Calculated properties

Crystal	Symmetry	Functional	Bulk elastic modulus [GPa]
Y3PbC	Pm-3m	N12	82
Pd8TeS	P-4	SevenNet-l3i5 (machine-learned potential)	127
Mg5In6Al	Immm	PET-OMAD-S (machine-learned potential)	43
Ag2TcI6	R-3	rVV10	27
IrCo8	I4/mmm	r²SCAN	212
NaSr4B3N6	Im-3m	HSE	77
FeCo4Pd2Pt3	Pmm2	EAM (force field)	219
V5Mo7	C2/m	GGA-PBEsol	248
Ta2C	Pnma	PET-OMat-S (machine-learned potential)	247
Hf4PdPtNi2Si4	Pm	HSE	164
La3NiSn	P63/mmc	MACE-MPA-0 (machine-learned potential)	32
Sr3Au2Ge2	C2/m	PET-OMAD-S (machine-learned potential)	44